{"compound": "(100)-oriented TiN with 1.4 × 10¹⁴ fluorine atoms/cm² added to its bare surface", "system": "recoil ejection of TiF from the surface, single 8.762 eV recoil event, entire TiF fragment knocked perpendicularly away from the surface, initially held by 5 Ti–N bonds with its Ti atom 1.83 Å lower than the highest atom, lateral cell area 0.71 nm², 0 K", "method": "r2SCAN molecular dynamics", "perpendicular kinetic energy E_⊥ of TiF at 149.82 fs [eV]": 0.34}